Simulation summary

Compound	System	Method	Remark	Result
restructured form of amorphous SiO2 with F	one impact of a neutral 5 eV Cl atom, perpendicular impact, aimed 0.56 Å laterally from a F atom 1.4 Å beneath the top and 0.92 Å from a Si atom 2.3 Å beneath the top, 0 K slab, at the instant of greatest force on the projectile	r2SCAN molecular dynamics	the total energy wasn't well conserved; one trajectory, not a mean; a learned potential made the glass	projectile kinetic energy Ek 1.76 eV
clean m-HfO2(-111)	one impact of a neutral 50 eV Ar atom, 30° off-normal incidence, trajectory 1.97 Å from O 1.0 Å beneath the top and 0.48 Å from Hf 1.5 Å beneath the top, 0 K substrate, depths referenced to the uppermost host atom, positive downward, negative above it	r2SCAN molecular dynamics	one trajectory, not a mean	projectile kinetic energy at 0.8 fs 50.02 eV; projectile kinetic energy at 5 fs 50.03 eV; projectile kinetic energy at 9.2 fs 49.99 eV; projectile kinetic energy at 13.4 fs 49.77 eV; projectile kinetic energy at 17.6 fs 48.92 eV; projectile kinetic energy at 21.9 fs 44.11 eV
rearranged form of amorphous Si3N4 with F and NH	one impact of a neutral 5 eV O atom, incident along the normal, on a line that passes 1.77 Å from H 0.7 Å above the top and 1.30 Å from N at the top, slab at 0 K, depths below the host's highest atom, negative above it	r2SCAN molecular dynamics	the total energy wasn't well conserved; one trajectory, not a mean; a learned potential made the glass	projectile kinetic energy at 44.6 fs 1.07 eV; projectile kinetic energy at 60.2 fs 1.10 eV; projectile kinetic energy at 86.2 fs 0.18 eV; projectile kinetic energy at 125.1 fs 0.37 eV; projectile kinetic energy at 190.5 fs 0.16 eV; projectile kinetic energy at 231.2 fs 0.17 eV
bare Ge(100), with buckled dimers (p(2×2))	one impact of a neutral 50 eV Ar atom, incident along the normal, aimed at a point 0.1 Å from the highest Ge atom, on a line that passes 0.10 Å from Ge at the top and 1.87 Å from Ge 1.6 Å below the top, slab at 0 K, depths below the host's highest atom, negative above it	r2SCAN molecular dynamics	one trajectory, not a mean	projectile kinetic energy at 0.8 fs 50.00 eV; projectile kinetic energy at 5 fs 49.87 eV; projectile kinetic energy at 9.2 fs 49.06 eV; projectile kinetic energy at 13.5 fs 45.42 eV; projectile kinetic energy at 18.2 fs 21.44 eV; projectile kinetic energy at 20.3 fs 3.73 eV